Computed values

r2SCAN+rVV10 gives Ag2SiSeS2 (space group Imm2, orthorhombic) a shear modulus of 11 GPa and an E of 31 GPa.
r²SCAN gives the (001) face of Zr3Ni4Ge4 (space group Immm, orthorhombic) (treated as non-magnetic) a surface formation energy of 1.83 J m-2.